Calculated properties

BAlN2 (space group Pmn21), (010) surface, 10.1 Å film by DFT (PBEsol) → surface energy per unit area 5.66 J m⁻²
orthorhombic TiZr2HfN2 (010) (space group Amm2), 3.8 Å film by PET-OMAD-S (machine-learned potential) → surface energy per unit area 2.16 J m⁻²
rhombohedral AlGa (10-10) (space group R-3m), 8.3 Å film by RPBE (remark: doubtful: it includes the strain energy of another functional's geometry) → surface energy per unit area 0.48 J m⁻²
tetragonal NiCoCaAs2 (100) (space group I-4m2), 8.0 Å film by MACE-MPA-0 (machine-learned potential) → surface energy per unit area 0.91 J m⁻²